Calculated properties

* monoclinic HfO2(001) film with Ti3AlC(001) top and bottom electrodes, Hf atom (bonded to 5 O at 1.97 to 2.29 Å and 1 N at 2.75 Å; bonded to the added N; 2.7 Å into the monoclinic HfO2(001) from the electrode's outer plane) at interstitial N (0.4 Å outside the electrode's outer plane) in a stack: DFT-r2SCAN (remark: one small model of the interface; the stack's own moments are left out) Bader charge on Hf in the ground state 2.47 e, occupancy gain of the atom carrying the core hole (states within about ±1 eV of EF) 0.72